Computed values

## HfSn2SSe5 (P3m1), +1.5% uniaxial strain along [1-100]
vdW-DF results
remark: doubtful: the differences between the cells may be largely numerical noise or rounding
electron effective mass: 0.43 m_e

## monoclinic C₄H₅N₂O₃P (P2₁/c)
AK13 results
electron effective mass: 6.26 m_e

## triclinic Y₂SnTe₄ (P1), P1 order
WC results
electron effective mass: 0.59 m_e

## rhombohedral SnBiSe₃ (R3̄)
r2SCAN+D3(BJ) results
remark: doubtful: the gap is so narrow that the bands may be inverted
electron effective mass: 0.10 m_e

## orthorhombic CaSe₂ (Pna2₁)
OFR2 results
electron effective mass: 0.49 m_e

## hexagonal ordered Si₀.₅Ge₀.₅ (P6̄m2), -1.5% biaxial strain in the (10-10) plane
TASK results
electron effective mass: 0.31 m_e

## C5H4Br2OS2 (C2/c), at 4 GPa
HLE16 results
electron effective mass: 1.47 m_e

## GeIF3 (Cmc21), at 3 GPa
r2SCAN+D3(BJ) results
electron effective mass: 0.53 m_e